Simulation summary

GGA-PBEsol run on (101) facet of SiO2 (α-cristobalite) terminated by NH2 at an areal density of 4.9 nm⁻², band of the antisymmetric Si-C stretch of CH3 bonded to Si (mixed with the rock of CH3 bonded to Si; symmetric Si-N stretch of NH bonded to two Si; the higher in wavenumber of 2 such; one mode per cell) at the reacting site after the step N-H* + SiMe3(NMe2) → N-SiMe3* + HNMe2, supercell cross-section 1.6 nm² (remark: such values missed their lab check in r2SCAN+rVV10; one of several forms of this termination; the product may have lower forms) finished: vibrational frequency in the harmonic approximation = 711 1/cm
PBEsol at r²SCAN's lattice run on diamond cubic Si, Ni_{i}–C_{Si} pair, charge 0, Cs symmetry, local vibrational mode: the 3rd highest of 3 found about its light atoms (remark: further local modes may be missing) finished: harmonic frequency calculated in the 64-atom host supercell with one k-point = 601 1/cm